Task: estimate the r2SCAN meta-GGA result for a (10-3)-oriented monoclinic La6Rh3Pd surface (#11).
Answer: surface formation energy 0.70 J/m²

Q: What does r²SCAN+rVV10 give for a (110)-oriented orthorhombic CuHg2Te3 surface (#44)?
A: The surface formation energy is 0.43 J/m².

Task: estimate the r²SCAN+rVV10 result for a (101)-oriented monoclinic RbCOF3 surface (#14).
Answer: surface formation energy 0.24 J/m²

Task: estimate the r2SCAN meta-GGA result for a (112)-oriented tetragonal Fe5B3 surface (#140).
Answer: surface formation energy 2.70 J/m²

Q: What does r²SCAN+rVV10 give for a (001)-oriented orthorhombic LaAl surface (#63)?
A: The surface formation energy is 1.18 J/m².

Q: What does r²SCAN+rVV10 give for a (105)-oriented orthorhombic Sc5Sb4Se surface (#71)?
A: The surface formation energy is 0.69 J/m².

Task: estimate the r²SCAN+rVV10 result for a (20-3)-oriented monoclinic Gd5S7 surface (#12).
Answer: surface formation energy 0.92 J/m²

Q: What does r2SCAN meta-GGA give for a (010)-oriented monoclinic HfZr2C2 surface (#12)?
A: The surface formation energy is 2.39 J/m².

Task: estimate the r2SCAN meta-GGA result for a (110)-oriented tetragonal KSrNb2O6 surface (#123).
Answer: surface formation energy 1.10 J/m²

Q: What does r2SCAN meta-GGA give for a (210)-oriented orthorhombic BaY2ZnO5 surface (#62)?
A: The surface formation energy is 1.19 J/m².

Q: What does r²SCAN+rVV10 give for a (11-20)-oriented rhombohedral Mg3Ga2S6 surface (#146)?
A: The surface formation energy is 0.62 J/m².

Q: What does r²SCAN+rVV10 give for a (13-2)-oriented monoclinic P2Se5 surface (#14)?
A: The surface formation energy is 0.18 J/m².

Q: What does r2SCAN meta-GGA give for the (01-18) surface of Y2Ni2Se (R-3m)?
A: The surface formation energy is 1.17 J/m².

Task: estimate the r2SCAN meta-GGA result for a (111)-oriented orthorhombic Sc2B3C2 surface (#65).
Answer: surface formation energy 1.50 J/m²

Q: What does r2SCAN meta-GGA give for the (114) surface of HfNb2Mo (Immm)?
A: The surface formation energy is 2.50 J/m².

Task: estimate the r²SCAN+rVV10 result for the (103) surface of Th3C2O (Immm).
Answer: surface formation energy 1.33 J/m²